Simulation summary

Q: What does PET-OMAD-S+D3(BJ) (machine-learned potential) give for CaMgCl4 (space group C2/m, monoclinic)?
A: The shear modulus (Hill average) is 12.82 GPa and the Young's modulus (Hill average) is 32.51 GPa.